Calculated properties

Task: estimate the PBEsol result for AlBiFe2O6 (R3, no. 146) (uniaxial strain ∥ [0001]: +0.75%).
Answer: lattice constant a 5.188 Å, lattice constant c 13.96 Å, density 6.792 g/cm³, mean distance to the nearest neighbour 1.965 Å, shortest distance from O to its first shell of neighbours 1.911 Å and longest distance from O to its first shell of neighbours 2.120 Å

Q: What does MACE-MPA-0 (machine-learned potential) give for ScInSe3 (Cm, no. 8)?
A: The lowest optical phonon at the zone centre (negative if imaginary) is 39.97 cm⁻¹.

Q: What does PBEsol give for Sr3Hf2SnO9 (P-3m1, no. 164) ((0001) biaxial strain, ε = -1.6%)?
A: The mean electron effective mass is 0.40 electron masses.

Q: What does PBE give for K2NiF4-type Sr2HfO4 ((100) plane strained biaxially by +1.6%, remaining dimensions unchanged)?
A: The energy relative to the unstrained cell is 6.896 meV/atom and the mean in-plane stress, positive in tension is 4.537 GPa.

Task: estimate the PBEsol result for Fe2Co3Pt3 (P4mm, no. 99).
Answer: volume 12.5 Å³ per atom

Q: What does PET-OMat-S (machine-learned potential) give for PtNiGe2 (Pmc21, no. 26) (uniaxial strain ∥ [001]: -3%)?
A: The volume is 15.2 Å³ per atom.

Task: estimate the TPSS result for HfTiVN3 (P-3m1) (P-3m1 order with 33% unlike pairs).
Answer: calculated band gap 0.00 eV

Q: What does MACE-MPA-0 (machine-learned potential) give for La2FeAlO6 (P4/mmm, no. 123)?
A: The bulk modulus is 178 GPa.

Q: What does r2SCAN+rVV10 give for SnTe (tin telluride) (Fm-3m, no. 225) (lattice parameters set to GeTe values) (remark: doubtful)?
A: The density of states within about 0.2 eV of the Fermi level is 0.105 states/eV per atom.

Task: estimate the PBE result for Tb2PdNi2 (P4/mbm, no. 127).
Answer: formation energy -0.56 eV per atom

Q: What does PBE0@PBE give for β-Ge3N4 (P63/m) (+0.5% biaxial strain in the (0001) plane)?
A: The calculated band gap is 4.06 eV.

Q: What does LDA give for Ba2VRuO6 (P4/mmm, no. 123) (shear strain of +1.2% between the [100] and [001] directions) (remark: doubtful)?
A: The spin polarisation near the Fermi level is 2.97 %.

Q: What does r2SCAN give for bcc niobium?
A: The bulk modulus is 174 GPa.
Measurements on it find a bulk modulus of 173.03 GPa (low-temperature limit).

Q: What does SevenNet-l3i5 (machine-learned potential) give for Ba3ZrTi2S9 (P4mm, no. 99)?
A: The volume is 23.8 Å³ per atom.

Q: What does PBEsol give for RuNbO4 (Cmmm, no. 65)?
A: The net magnetic moment is 0.04 μB per atom.

Task: estimate the PET-MAD-S 1.6 (machine-learned potential) result for ScGe2NbO6 (Amm2, no. 38) ((001) plane strained biaxially by -3%, remaining dimensions unchanged).
Answer: energy relative to the unstrained cell 21.46 meV/atom and mean in-plane stress, positive in tension -9.032 GPa

Q: What does GW (G₀W₀@PBE) give for perovskite KZnF3 (Pm-3m) (-0.75% uniaxial strain along [001])?
A: The calculated band gap is 7.28 eV.

Task: estimate the PBEsol result for ordered Sn0.5Si2Ge1.5C (Cm, no. 8) (uniaxial strain ∥ [001]: +1%).
Answer: longest distance from Si to its first shell of neighbours 2.078 Å and mean transverse strain -0.166 %

Task: estimate the PBEsol result for Cu2CoSn (Fm-3m, no. 225) (at a pressure of 2 GPa).
Answer: net magnetic moment 0.19 μB per atom

Task: estimate the PBEsol result for WAl3N2 (Imm2, no. 44).
Answer: volume 11.4 Å³ per atom

Task: estimate the GFN1-xTB (tight binding) result for ordered Ga0.875Al0.125P0.25As0.75 (R3, no. 146) ((0001) biaxial strain, ε = +2.4%).
Answer: energy relative to the unstrained cell 9.042 meV/atom and mean in-plane stress, positive in tension 2.695 GPa

Q: What does PBE give for Fe4Co3Mn (Cmmm, no. 65)?
A: The density is 8.159 g/cm³, the mean distance to the nearest neighbour is 2.468 Å, the lattice constant a is 5.712 Å, the lattice constant b is 11.42 Å, the lattice constant c is 2.840 Å and the mean distance from the Mn site to its 14 nearest neighbours is 2.632 Å.

Task: estimate the LDA (VWN) result for 1T-titanium diselenide (at a pressure of 4.5 GPa).
Answer: density of states within about 0.2 eV of the Fermi level 0.328 states/eV per atom and mean Fermi velocity 4.740 10⁵ m/s

Task: estimate the GW (G₀W₀@PBE) result for SrTiO3 (Amm2).
Answer: calculated band gap 3.61 eV
When SrTiO3 (perovskite, Pm-3m) is measured, the band gap is 3.3 eV.